monoclinic TcBr3Cl in Cc, #9 by r2SCAN+rVV10 -> calculated E_gap 1.46 eV
GaHf3N2 in P63/mmc by HSE -> calculated E_gap 0.00 eV
trigonal Sr6PdZn intermetallic in P-31c, #163 by r²SCAN -> calculated E_gap 0.00 eV
rhombohedral YbCaAsCl in R3m, #160 by HSE -> calculated E_gap 1.26 eV
double perovskite IrPr2LiO6 by HSE (remark: 4f levels left out) -> calculated E_gap 1.56 eV
tetragonal Sc3AuAl2 intermetallic in P4/mmm, #123 by r²SCAN -> calculated E_gap 0.00 eV
tetragonal CaAgZnSn2 intermetallic in I-4m2, #119 by r²SCAN -> calculated E_gap 0.00 eV
rhombohedral Th2H2SeS2 in R-3m, #166 by r2SCAN+rVV10 -> calculated E_gap 2.94 eV
NiS6F2 in C2/m by HSE -> calculated E_gap 2.60 eV
orthorhombic strontium cobalt iron oxide (Sr8Co4Fe4O23) in Imm2, #44 by r2SCAN+U -> calculated E_gap 0.00 eV
triclinic calcium tin oxide (CaSn2O5) in P-1, #2 by HSE -> calculated E_gap 3.50 eV
monoclinic cobalt scandium fluoride (CoScF5) in C2/c, #15 by HSE -> calculated E_gap 5.34 eV
monoclinic Au2SrGeSe2S2 in C2, #5 by HSE -> calculated E_gap 1.45 eV
tetragonal cesium calcium arsenide (CsCaAs) in P4/nmm, #129 by r2SCAN+rVV10 -> calculated E_gap 1.91 eV
rhombohedral sodium yttrium scandium oxide (Na4Y3ScO8) in R-3m, #166 by HSE -> calculated E_gap 5.87 eV
Tl4Ta2S11 in P-1 by HSE -> calculated E_gap 2.14 eV
monoclinic sodium lithium neptunium selenide (NaLiNpSe3) in P21/m, #11 by r2SCAN+rVV10 -> calculated E_gap 1.01 eV
rhombohedral rubidium potassium plutonium bromide (Rb3K3PuBr8) in R-3m, #166 by HSE -> calculated E_gap 1.31 eV
Sr4SeS3 in C2/m by GW (G0W0@r2SCAN) -> calculated E_gap 4.21 eV
orthorhombic ScRhIn2 intermetallic in Cmcm, #63 by r²SCAN -> calculated E_gap 0.00 eV
orthorhombic AlPO4 (aluminum phosphate) in Cmcm, #63 by HSE -> calculated E_gap 7.26 eV [experiment: AlPO4 (phase not stated): optical gap 8.1 eV]
orthorhombic Nb3GeC in Cmcm, #63 by r²SCAN -> calculated E_gap 0.00 eV
monoclinic C8H17N3O4S2 in P21, #4 by HSE -> calculated E_gap 6.26 eV
trigonal zinc niobium sulfide (ZnNb6S8) in P-3, #147 by HSE -> calculated E_gap 0.00 eV